Calculated properties

When Nb2Ru2In [Cmcm] is calculated with r2SCAN, the density of states at the Fermi level is 0.26 per eV per atom. When monoclinic Tl2TiSb2Se6 [#12] is calculated with r²SCAN+rVV10, the VB1–VB2 splitting is 0.74 eV. When tetragonal AcRhSiN [#129] is calculated with r2SCAN, the interband ε_2 averaged over 800–2500 nm is 10. We ran r2SCAN on cubic Sc4Rh7Sn6 [#229] and found that its bare Drude plasma energy is 2.82 eV, its lowest plasmon energy is 15.14 eV, its solar absorptivity of the opaque material is 46 %, its visible light transmittance of a 10 nm film is 20 % and its interband ε_2 averaged over 800–2500 nm is 24. We ran r2SCAN on Sr3Ca7Au4 [C2/m] and found that its Sr 4d projected DOS at the Fermi level (states/eV per Sr atom) is 0.74, its Ca 3d projected DOS at the Fermi level (states/eV per Ca atom) is 0.66 and its Au 5d projected DOS at the Fermi level (states/eV per Au atom) is 0.036. When monoclinic Sr2Ag2Sn [#15] is calculated with r2SCAN, the bare Drude plasma energy is 1.64 eV, the lowest of the three principal unscreened plasma energies is 1.27 eV, the lowest plasmon energy is 9.92 eV, the localized surface plasmon resonance quality factor −ε_1/ε_2 at 633 nm is 0.25, the solar absorptivity of the opaque material is 42 % and the visible light transmittance of a 10 nm film is 30 %. When Ti2Cr4Si5 [Ibam] is calculated with r2SCAN, the mean net atomic charge of Ti from Bader analysis is 1.33 e, the mean net atomic charge of Cr from Bader analysis is 0.39 e and the mean net atomic charge of Si from Bader analysis is -0.85 e. When triclinic Cs4B9S9 [#2] is calculated with r2SCAN, the conduction-band density-of-states effective mass is 2.2 m_e, the 300 K effective density of conduction-band states N_C is 7.9e+19 cm^-3, the splitting between the lowest and second-lowest conduction bands is 0.07 eV, the effective mass of a hole (m*_h) is 11 m_e, the hole DOS effective mass is 11 m_e and the hole effective density of states (Nv) at 300 K is 9.3e+20 cm^-3. When tetragonal Y2IrPd3Ga4 [#115] is calculated with r2SCAN, the CIELAB lightness is 80, the redness (a*) is 3, the b* value is 7 and the C* (CIELAB color) is 7. We ran r2SCAN on Zr6RuIn2 [P-62m] and found that its real permittivity ε′ at 633 nm is 2.3 and its ε″(633 nm) is 18. When orthorhombic Mg4RhSn2 [#65] is calculated with r2SCAN, the volume per atom is 21 Å^3/atom. When cubic Nb6PtAg [#200] is calculated with r2SCAN, the volume per atom is 18 Å^3/atom.